Simulation summary

Ir5Sn7 (No. 118), wavelength: 633, thickness: 10; r2SCAN, for the best-conducting or the mean polarisation (remark: above a zero of ε1 at 1.11 eV that is too damped to count); energy ħω_pl of the lowest plasma resonance (highest-conductivity or mean polarisation): 16.36 eV
ordered PbHf0.5Zr0.5O3 (No. 146), carriers: holes; HSE06 with spin-orbit coupling where it matters, averaged at 300 K; avg. mh* at the HSE06 level: 0.90 m_0
KGaTe2 (No. 122); r2SCAN+rVV10, harmonic; lowest Γ-point optical phonon frequency (r2SCAN, negative if imaginary): 35 cm-1; frequency of the top phonon branch at Γ at the r2SCAN level, ignoring LO-TO splitting: 217 cm-1; DFT (r2SCAN) frequency of the lowest-lying period-doubling lattice mode (imaginary taken as negative): -25 cm-1; r2SCAN most negative phonon frequency (0 if no imaginary modes): -25 cm-1; ω_max (r2SCAN): 237 cm-1
Cd4BeTe5 (No. 82); HSEsol; volume per atom: 31 Å^3/atom